Computed values

- charge-compensated Mg-doped tetragonal HfO2 (P42/nmc) with Mg on 3.12% of cation sites and vacancies on 1.56% of O sites, -1% biaxial strain relative to the polar phase's (111) plane, lowest-energy orientation for this phase, one Hf31MgO63 SQS cell: r2SCAN+rVV10 (remark: the tetragonal cell is distorted, and is tetragonal only on average) mean atomic charge of Mg from Bader analysis 1.77 e, mean atomic charge of Hf from Bader analysis 2.73 e, mean atomic charge of O from Bader analysis -1.37 e
- vacancy-compensated Mg-doped Pca2₁ Hf0.5Zr0.5O2, Mg on 3.12% of cation sites and vacancies on 1.56% of O sites, (001) film, +3% biaxial strain, one Zr16Hf15MgO63 SQS: r2SCAN+rVV10 mean atomic charge of Mg from Bader analysis 1.76 e, mean atomic charge of Hf from Bader analysis 2.73 e, mean atomic charge of Zr from Bader analysis 2.69 e, mean atomic charge of O from Bader analysis -1.36 e